## InNiF3 (Pm-3m)
PBE+U results
length of lattice vector a: 4.133 Å

## InGaN2 (R3m), at 1 GPa
PBEsol results
length of lattice vector a: 3.344 Å
lattice parameter c: 16.52 Å
mass density: 6.616 g/cm³
mean distance to the closest neighbouring atom: 1.990 Å

## PrMnPb (Pnma)
PBE results
length of lattice vector a: 7.802 Å
lattice parameter b: 4.812 Å
lattice parameter c: 8.221 Å

## KMgCrF6 (Imma)
PBE+U results
length of lattice vector a: 7.231 Å
lattice parameter b: 7.363 Å
lattice parameter c: 10.43 Å

## AlB3N4 (Imm2), at 2 GPa
PBE+D3(BJ) results
length of lattice vector a: 2.631 Å
lattice parameter b: 12.58 Å
lattice parameter c: 4.697 Å
mass density: 2.466 g/cm³
mean distance to the closest neighbouring atom: 1.496 Å
shortest B–neighbor distance in the first coordination shell: 1.363 Å

## Ag2Ga2SeTe3 (Pmm2), at 4.5 GPa
PBEsol results
length of lattice vector a: 3.904 Å
lattice parameter b: 5.568 Å
lattice parameter c: 7.928 Å
mass density: 7.870 g/cm³
mean distance to the closest neighbouring atom: 2.733 Å
Ag-site bond length averaged over the 6 nearest neighbours: 2.807 Å

## MgPdTe4 (P2_1/c), (010)-plane biaxial strain: +0.5%
PBEsol results
length of lattice vector a: 6.752 Å
lattice parameter b: 6.789 Å
lattice parameter c: 6.934 Å
mass density: 6.699 g/cm³
mean distance to the closest neighbouring atom: 2.735 Å
shortest Te–neighbor distance in the first coordination shell: 2.674 Å

## Ta2NbMoC4 (C2/m)
PBEsol results
length of lattice vector a: 10.35 Å
lattice parameter b: 3.118 Å
lattice parameter c: 5.423 Å
mass density: 11.54 g/cm³
mean distance to the closest neighbouring atom: 2.191 Å
lattice parameter β (conventional cell): 100.0 degrees

## TiIr3O8 (Cmmm), -2% uniaxial strain along [001]
PBEsol results
length of lattice vector a: 6.440 Å
lattice parameter b: 6.472 Å
lattice parameter c: 6.084 Å
mass density: 9.855 g/cm³
mean distance to the closest neighbouring atom: 1.955 Å
shortest Ti–neighbor distance in the first coordination shell: 1.947 Å

## Hf3Ti2NbN6 (Amm2), ε_[100] = +4.5%, uniaxial
PBEsol results
length of lattice vector a: 4.605 Å
lattice parameter b: 4.379 Å
lattice parameter c: 13.14 Å
mass density: 10.13 g/cm³
mean distance to the closest neighbouring atom: 2.135 Å
shortest Ti–neighbor distance in the first coordination shell: 2.121 Å

## AlBiFe2O6 (R3), -3% uniaxial strain along [0001]
PBEsol results
length of lattice vector a: 5.240 Å
lattice parameter c: 13.44 Å
mass density: 6.916 g/cm³
mean distance to the closest neighbouring atom: 1.964 Å
shortest O–neighbor distance in the first coordination shell: 1.909 Å
distance from oxygen to the furthest atom in its first coordination sphere: 2.126 Å

## hexagonal boron nitride, ε_[1-100] = +3%, uniaxial
rev-vdW-DF2 results
length of lattice vector a: 2.563 Å
lattice parameter c: 6.560 Å
mass density: 2.249 g/cm³
mean distance to the closest neighbouring atom: 1.458 Å
shortest N–neighbor distance in the first coordination shell: 1.458 Å
distance from nitrogen to the furthest atom in its first coordination sphere: 1.484 Å
expt.: unstrained BN (hexagonal, P63/mmc): a = 2.51, c = 6.69 Å (293 K), density = 2.26 g/cm³